We ran DFT (PBEsol) on the (110) surface of Pd5Zn4Al [P4/mmm] (8.8 Å film) and found that its surface energy is 1.3 J/m2.

We ran hybrid DFT (HSE06) on a (100) slab of La5FeAg2 [Pbam] (9.1 Å thin film) (remark: doubtful: it includes the strain energy of another functional's geometry) and found that its surface energy is 0.6 J/m2.